a-InGaZnO₄ at a low density of 5.24 g/cm³, O atom (of a hydroxyl; neighbours Ga at 1.86 Å (which has 4 O), Zn at 1.92 Å (4 O); H at 0.982 Å; 0.98 Å from the defect) at interstitial H (charge +1; as a hydroxyl; nearest metals Ga at 2.4 Å, Zn at 2.4 Å, In at 3.1 Å, Ga at 3.3 Å and Ga at 3.3 Å) | LAK on r2SCAN geometries (remark: such values missed their lab check; a learned potential made the glass) | NQCC C_Q for ¹⁷O: 6.52 MHz | quadrupolar asymmetry: 0.88